DFT results

r2SCAN run on low-density amorphous structure of InGaZnO4 at 4.75 grams per cubic centimetre, Zn atom (bonded to 4 O; 3.83 Å from the defect) at interstitial H (charge -1; as H on metal; nearest metals Ga at 1.6 Å, In at 2.6 Å, Zn at 2.7 Å, In at 3.4 Å and Ga at 3.6 Å) (remark: not checked against measurements; a learned potential made the glass; usually not the lowest form at this charge; without the cell's charged background, about 0.2 eV higher per unit of positive charge; with the core hole its sign may differ) finished: ΔEB(Zn 1s, initial state) with respect to the pristine-film Zn average = 0.19 eV, ΔEB(Zn 1s, initial state) with respect to the same site in the defect-free cell = 0.00 eV